Computed values

manganese bismuth oxide (MnBiO3) (space group Pm-3m, No. 221) by SCAN => volume 12 A^3/atom
niobium germanide (Nb2Ge3) (space group C2/m, No. 12) by N12 => electronic density of states near the Fermi level (within about 0.2 eV) 0.336 states/eV per atom